DFT results

Formula; Space group; System; Method; Remark; Result
NiCl adsorbed on Si-terminated NiSi2(111) precovered with 6.1 I per nm²; -; 1.15 nm² cell; optB88-vdW//rev-vdW-DF2; "the same calculation in rev-vdW-DF2 missed its lab check on clean surfaces; an adsorbed state may be short-lived"; "formation energy E_f with respect to solid nickel and gaseous HCl and H₂ -0.88 eV; change in adsorption energy relative to the clean surface (positive = weaker binding) 0.48 eV"
aluminum nitride (AlN); -; Ge_{Al}–S_{N}, charge -1, spin 1/2, about Cs symmetry, nucleus: N with 4 Al at 1.86 to 1.91 Å, 3.16 Å from the atom with the most spin; PBEsol on HSE06 geometries; -; "a_iso(¹⁴N) 18.9 MHz; ¹⁴N anisotropic hyperfine constant b (A∥ = a + 2b) 1.35 MHz; e²Qq/h (¹⁴N) -0.23 MHz; Voronoi atomic spin population ρ 0.040 electrons"
cubic yttria; -; Al_{Y}–Si_{Y}, lowest formation energy configuration for each q; hybrid DFT (HSE06); not checked against measurements; "min eig(P_ij), elastic dipole tensor, q = -1, E_F − E_VBM = 0 (positive for expansion) -11.2 eV; intermediate principal component of the defect elastic dipole in charge state -1, Fermi energy at the valence-band maximum, positive for a defect that expands the host -6.3 eV; largest eigenvalue of the defect force-dipole tensor at charge -1, with the Fermi level at the valence band edge (positive when the defect expands the lattice) -4.3 eV"
borosilicate glass (Si₃₀B₈O₇₂ model, Si:B = 15:4); -; reaction Si-O + NH3 → Si-NH2 + H-O of one molecule with one Si-O bond, in the pre-reactive complex for attack at Si in 4-fold O coordination, at a typical 1.61 Å bond to a leaving O that links 2 Si at an angle of 148°; r²SCAN+rVV10; the glass is a bond-switching model; "Bader charge on the attacked Si atom 3.28 e; Bader effective charge of the departing O atom -1.64 e; Bader charge on the N atom of the molecule -1.17 e; Bader effective charge of the H atom that undergoes transfer 0.40 e"
the intermediate in the aqueous cleavage of the Nb-O bond of NbO(OH)2-ONbO(OH)2 (a cluster model of Nb2O5) by HCl; -; "3 further explicit waters, etchant at 1 mol/L, its parts already together, a path on which the metal first binds the new group; at this point: with the bond whole and a new group other than water on the metal"; ωB97M-V/SMD//B3LYP-D4; -; "WBI of the Nb–O bond to the leaving group 1.06; central Nb atomic charge (IAO) 1.69 e; intrinsic atomic orbital (IAO) charge of the departing oxygen -0.77 e; Wiberg bond order of the new Nb–Cl bond 0.62"
gas-phase reaction Zr(NH2)(OMe)3 → Zr(NH2)(OMe)2 + OMe; -; -; a collision-limit estimate on ωB97M(2)//PBE0-D3(BJ); not checked against measurements; "log10 of the upper-bound first-order rate constant (s⁻¹) in the high-pressure limit at 200 °C -33.1; log10 of the upper-bound first-order rate constant (s⁻¹) in the high-pressure limit at 300 °C -24.0; log10 of the upper-bound first-order rate constant (s⁻¹) in the high-pressure limit at 400 °C -17.6"
a-InGaO (In:Ga = 2:1); -; O atom (bonded to 3 In at 2.05 to 2.10 Å), quenched sample no. 6, free of defects; r²SCAN with semicore states; "such values missed their lab check; a learned potential made the glass"; ¹⁷O quadrupolar coupling constant C_Q 4.30 MHz
surface reaction Ir(CH₂CHCH₂)(CO)_ads → Ir(CO)_ads + CH₂CHCH₂_ads over Ir(100); -; -; rev-vdW-DF2; -; "d_TS(Ir-C), breaking bond 3.20 Å; magnitude of the imaginary frequency at the transition state in the rigid-slab approximation 168 1/cm; net adsorbate charge at the transition state from Bader analysis -0.20 e; ZPE correction to the forward barrier -0.02 eV"
zinc-blende SiGe; F-43m; Sn on Ge's site next to a vacancy of Si, an ordered alloy, in its lowest form at each charge; hybrid DFT (HSE06); not checked against measurements; "variation in defect formation energy with Fermi level at the top of the valence band, charge state -1, isotropic volume change of -1.5% -102 meV; variation in defect formation energy with Fermi level at the top of the valence band, charge state -1, isotropic volume change of +1.5% 84 meV; ΔE_f at -2% biaxial strain in the (001) plane, lowest-energy defect orientation, q = -1, E_F = E_VBM -453 meV; ΔE_f at +2% biaxial strain in the (001) plane, lowest-energy defect orientation, q = -1, E_F = E_VBM -167 meV; E_form(ε = -1%) − E_form(ε = 0), uniaxial σ ∥ [110], q = -1, E_F = E_V, lowest-energy orientation -194 meV; E_form(ε = +1%) − E_form(ε = 0), uniaxial σ ∥ [110], q = -1, E_F = E_V, lowest-energy orientation -99 meV"
the second transition state in the aqueous cleavage of the Zn-O bond of Zn(OH)(H2O)2-OSn(OH)3 (a cluster model of an oxide of In, Ga, Zn or Sn, such as IGZO or ITO) by H3PO4; -; "3 further explicit waters, etchant at 1 mol/L, a path on which the metal first binds the new group; at this point: Zn-O breaks"; B3LYP-D4/C-PCM; -; magnitude of the imaginary wavenumber 58 1/cm
β-Si₃N₄ (0001) with surface densities of 6.0 nm⁻² for NH₂ and 6.0 nm⁻² for NH; -; "N atom (in C4H13N2Si; bonded to H, C and Si; donating an H bond to N) of the adsorbed product of the step N-SiH2(NHtBu)* + NH2 → N-SiH(NH2)(NHtBu)* + H (earlier: SiH2(NHtBu)2 binds at N-H and loses NHtBu as tBuNH2), areal coverage of 0.67 per square nanometer"; r²SCAN on r²SCAN+rVV10 geometries; the product may have lower forms; "N Bader charge (ground state) -1.60 e; net Bader charge of the core-ionized nitrogen atom, core-hole charge included -1.38 e; gain in QTAIM electron population of the adsorbate due to the core hole (exaggerates the charge transfer) 0.14"
a-InZnO (In:Zn = 1:1); -; "O atom (bonded to 3 In and 1 Zn; 2.43 Å from the defect) at an O vacancy with one H 4.2 Å away (charge +1; as H on metal; the missing O was bonded to 3 In and 1 Zn; the metals nearest to the vacant site are In at 2.0 Å, In at 2.3 Å, In at 2.5 Å, Zn at 2.6 Å and Zn at 2.6 Å)"; DFT (r2SCAN); "not checked against measurements; a learned potential made the glass; without the cell's charged background, about 0.2 eV higher per unit of positive charge; with the core hole its sign may differ"; "initial-state O 1s core-level binding energy shift relative to the O average in the defect-free film 0.27 eV; initial-state O 1s core-level binding energy shift relative to the same atom in the defect-free structure 0.17 eV"
zero-bias junction of FE Hf₀.₅Zr₀.₅O₂(001) (Pca2_1) with O-terminated RuO₂(100) on both sides; -; 8 cation planes thick, ordered alloy, rutile RuO2 strained to fit the film, abrupt single-domain model, polarization counted from cubic fluorite, with 1/2 H added for each outermost cation at its top interface, at the top electrode; LDA on r²SCAN+rVV10 geometries; "the same calculation in r2SCAN+rVV10 missed its lab check; an electrode reconstructed; sensitive to spin; includes any change in the interface's bonding"; ΔΦ_B for electrons (P away from electrode − P toward electrode) 0.75 eV
single Al adatom at a densely packed step edge of Nb(110); -; -; transition-state theory on r²SCAN+rVV10 with PBEsol's prefactor; "this method missed its lab check on barriers; the program warned about an electronic state; the slab's magnetism may be an artefact; the prefactor is assumed, and may be tenfold off"; "per-path rate constant for interlayer exchange down the step at 25 °C 1.4e+07 s⁻¹; per-path rate constant for interlayer exchange down the step at 100 °C 1.7e+08 s⁻¹; per-path rate constant for interlayer exchange down the step at 250 °C 2.8e+09 s⁻¹; per-path rate constant for interlayer exchange down the step at 400 °C 1.4e+10 s⁻¹"
Fe cluster with 2 atoms on Ti(0001); -; lowest in energy among the flat-lying isomers; DFT (PBEsol); "the program warned about an electronic state; the slab's magnetism may be an artefact; its magnetic state differs between methods"; "shortest Fe-Fe distance in the cluster 2.50 Å; nearest-neighbor distance to a surface Ti atom 2.12 Å; cluster net spin magnetic moment from Hirshfeld analysis 1.5 μ_B; cluster/support interaction energy with the isolated cluster kept at its adsorbed geometry (positive for attraction) 8.34 eV"
Ti₂AlC; No. 194; V_Al–P complex, P with 6 Ti and 6 Al neighbors; DFT (r2SCAN); rough, from a coarse k-mesh; defect relaxation volume -7.5 Å^3
a-InZnO (In:Zn = 1:3); -; "Zn atom (bonded to 4 O; 2.13 Å from the defect) at an O vacancy (charge +2; the missing O was bonded to 1 In and 3 Zn; nearest metals Zn at 2.1 Å, Zn at 2.1 Å, In at 2.5 Å, Zn at 2.8 Å and In at 3.3 Å)"; DFT (r2SCAN); "such values missed their lab check; a learned potential made the glass"; "C_Q(⁶⁷Zn) -19.8 MHz; η_Q 0.75"
AlN:Be,Si (25 and 25 cat%, respectively), layered hexagonal structure with the layers fixed flat; -; zero stress, one Al₂₄Be₁₂Si₁₂N₄₈ special quasirandom structure (SQS); DFT (LDA); not checked against measurements; E − E_wz 326.4 meV per formula unit
single Co adatom on clean InP(110); -; surface reaction allowed; rev-vdW-DF2; "the same calculation in r2SCAN+rVV10 missed its lab check; an atom lies within the surface; it reacts with the surface, and a lower structure may well be missing"; adatom binding energy E_b, free-atom reference (positive = bound) 4.06 eV
rhodium aluminide (RhAl); No. 221; Sn diffusing by the vacancy mechanism, begun from Sn on an Rh site and an Rh vacancy, lowest pair configuration with Sn relocated to an Al site; optB86b-vdW on r²SCAN geometries; "the same calculation in r2SCAN missed its lab check; may not be converged with the cell's size; an upper bound"; Q at fixed vacancy concentration 2.87 eV
decomposition of chemisorbed or physisorbed CH₃CNCH to surface-bound CH₂CNCH and H on Co/Si-terminated CoSi₂(110); -; -; RPBE//rev-vdW-DF2; not checked against measurements; reaction energy E_rxn, non-interacting separate adsorbates 0.56 eV
sapphire (aluminum oxide); -; point defect S_{O}, q = +4, S relaxed off-site to a vacancy–interstitial-like geometry, no electron–phonon scattering, isotropic average; HSE06 (partly with r²SCAN force constants) + T-matrix and Boltzmann transport; "the same calculation in r2SCAN missed its lab check on dopants that give free carriers; the defect's scattering is probably a little low"; "k_L (300 K, defect conc. 1e17 cm⁻³) 37.3 W m-1 K-1; lattice thermal conductivity κ_L (300 K, 1e18 defects/cm³) 37.0 W m-1 K-1; κ_lat(300 K) at a defect concentration of 1×10¹⁹ cm⁻³ 34.5 W m-1 K-1; κ_L at room temperature with 1 × 10²⁰ defects/cm³ 23.1 W m-1 K-1; phononic thermal conductivity at room temperature with 1 × 10²¹ defects per cubic centimetre 9.63 W m-1 K-1"
a-InGaO (In:Ga = 1:2); -; "O atom (bonded to 3 In and 1 Ga; 2.77 Å from the defect) at an O vacancy holding one H (charge +1; as H on metal; the missing O was bonded to 2 Ga; nearest metals Ga at 1.8 Å, Ga at 2.0 Å, Ga at 2.7 Å, In at 3.3 Å and In at 3.6 Å)"; LAK on r²SCAN geometries; "such values missed their lab check; a learned potential made the glass"; ¹⁷O quadrupolar coupling constant C_Q 3.26 MHz
(111) face of bare silver; -; ordered monolayer of the thiol C12H23F3S (R-SH → RS* + ½ H2, R = 12,12,12-trifluorododecyl), areal density 3.47 nm⁻², 1-molecule supercell; rev-vdW-DF2; "this kind of calculation missed its lab check; without the metal adatoms that real thiolates bind; such tilts were far too large"; cant angle of the chains from the surface normal 52 degrees